{"compound": "SnZnSSe", "space_group": "P3m1", "system": "sheet, 2 layers", "method": "TASK", "remark": "doubtful", "VBM depth below vacuum [eV]": 5.13}
{"compound": "laurionite-type HPbOI", "system": "(010)-oriented surface, t_film = 6.3 Å", "method": "r2SCAN meta-GGA", "VBM depth below vacuum [eV]": 5.63}
{"compound": "Mg2HgZn2Te5", "space_group": "Imm2", "system": "(100)-oriented surface, t_film = 6.7 Å", "method": "r2SCAN meta-GGA", "VBM depth below vacuum [eV]": 5.54}
{"compound": "V2CdBr6", "system": "neutral point defect Vac_Br (next to 3 V) in a sheet, supercell size: 27 atoms", "method": "DFT-LDA", "remark": "not the ground state", "VBM depth below vacuum [eV]": 4.66}
{"compound": "GdCuO3", "space_group": "Pnma", "system": "(100)-oriented surface, t_film = 12.5 Å", "method": "DFT (PBEsol)", "VBM depth below vacuum [eV]": 5.59}
{"compound": "Sn2TeSe6", "system": "free-standing 2D crystal", "method": "r2SCAN meta-GGA", "VBM depth below vacuum [eV]": 5.84}
{"compound": "Si2Te", "system": "free-standing 2D crystal", "method": "rVV10", "VBM depth below vacuum [eV]": 4.08}
{"compound": "CaWO4", "space_group": "I41/a", "system": "(101) surface, 9.5 Å film", "method": "HSE06 hybrid DFT", "VBM depth below vacuum [eV]": 7.12}
{"compound": "CaBiO2I", "space_group": "I4mm", "system": "(100)-oriented surface, t_film = 8.0 Å", "method": "optB86b-vdW", "VBM depth below vacuum [eV]": 5.40}
{"compound": "Ca4N2BrI", "space_group": "R-3m", "system": "(11-20)-oriented surface, t_film = 9.3 Å", "method": "r2SCAN meta-GGA", "VBM depth below vacuum [eV]": 3.41}
{"compound": "TlInF3", "space_group": "C2/m", "system": "(110)-oriented surface, t_film = 16.7 Å", "method": "DFT (PBEsol)", "VBM depth below vacuum [eV]": 5.83}
{"compound": "CoO8Cl2", "system": "point defect Br_Cl in a sheet, 1 of 6 replaced", "method": "MS1", "VBM depth below vacuum [eV]": 8.15}
{"compound": "HfS2Br2", "space_group": "C2/m", "system": "free-standing 2D crystal, 2-layer", "method": "DFT-LDA", "VBM depth below vacuum [eV]": 6.20}
{"compound": "In3Al2As4Sb", "space_group": "Imm2", "system": "(010)-oriented surface, t_film = 4.3 Å", "method": "PBEsol+D3", "VBM depth below vacuum [eV]": 4.75}
{"compound": "Hf3S4Se2", "system": "V substituting for Hf in a sheet, 1 in 12", "method": "HISS", "remark": "doubtful: the cell isn't fully relaxed", "VBM depth below vacuum [eV]": 6.94}
{"compound": "MgSn4ZnO6", "system": "neutral point defect Mg_Sn (site 3 of 4) in a sheet, supercell size: 36 atoms", "method": "vdW-DF2", "remark": "doubtful", "VBM depth below vacuum [eV]": 5.37}
{"compound": "SrZnBiH", "space_group": "P3m1", "system": "(11-20) surface, 11.2 Å film", "method": "r2SCAN+D4", "VBM depth below vacuum [eV]": 4.35}
{"compound": "CaCO3", "space_group": "P-1", "system": "(001)-oriented surface, t_film = 12.5 Å", "method": "r2SCAN meta-GGA", "VBM depth below vacuum [eV]": 6.28}
{"compound": "Ag3AuS2", "space_group": "Ibam", "system": "(010)-oriented surface, t_film = 6.3 Å", "method": "MS1", "VBM depth below vacuum [eV]": 4.99}
{"compound": "BaIrP", "space_group": "Cmce", "system": "(010)-oriented surface, t_film = 7.7 Å", "method": "HSE06 hybrid DFT", "VBM depth below vacuum [eV]": 4.03}
{"compound": "RaSb2O6", "space_group": "P-31m", "system": "(11-20)-oriented surface, t_film = 8.0 Å", "method": "HSEsol", "VBM depth below vacuum [eV]": 8.02}
{"compound": "MgZrO3", "space_group": "R-3", "system": "(0001) surface, 9.4 Å film", "method": "r2SCAN meta-GGA", "VBM depth below vacuum [eV]": 5.85}
{"compound": "CsAuTe2Se", "space_group": "C2/c", "system": "(010)-oriented surface, t_film = 13.2 Å", "method": "DFT-LDA", "VBM depth below vacuum [eV]": 4.20}
{"compound": "TaO2", "space_group": "P21/c", "system": "(010) surface, 7.2 Å film", "method": "r2SCAN+D3(BJ)-ATM", "VBM depth below vacuum [eV]": 4.40}
{"compound": "In2AsSb", "space_group": "I-42d", "system": "(110) surface, 6.7 Å film", "method": "r2SCAN meta-GGA", "VBM depth below vacuum [eV]": 4.94}
{"compound": "Cd2SnBr6", "space_group": "C2/m", "system": "sheet, 2 layers", "method": "HSE06+D3", "VBM depth below vacuum [eV]": 6.86}
{"compound": "NaTl2AlF6", "space_group": "Fm-3m", "system": "(110)-oriented surface, t_film = 5.9 Å", "method": "HSEsol+SOC", "VBM depth below vacuum [eV]": 7.78}
{"compound": "BaPtTeO6", "space_group": "P312", "system": "(11-20) surface, 5.3 Å film", "method": "DFT (PBEsol)", "remark": "doubtful: the cells may differ in a second way, such as a distortion that only some of them made, so their differences needn't come from the stated change", "VBM depth below vacuum [eV]": 6.07}
{"compound": "EuZnSbF", "system": "film with its surfaces parallel to the (100) planes, about 8 Å thick, with arsenic in place of the outermost antimony", "method": "HSE06 hybrid DFT", "VBM depth below vacuum [eV]": 3.18}
{"compound": "Cs2ThI6", "system": "(111) film, about 14 Å thick (on the ordered crystal's own axes), with Br for the outermost I", "method": "HSE12", "VBM depth below vacuum [eV]": 6.56}
{"compound": "LiGeBiTe3", "space_group": "P3m1", "system": "(11-20)-oriented surface, t_film = 6.4 Å", "method": "vdW-DF3-opt2", "VBM depth below vacuum [eV]": 5.00}
{"compound": "MgHg2Zn2Se5", "space_group": "I-4m2", "system": "(100)-oriented surface, t_film = 8.3 Å", "method": "DFT (PBEsol)", "VBM depth below vacuum [eV]": 5.54}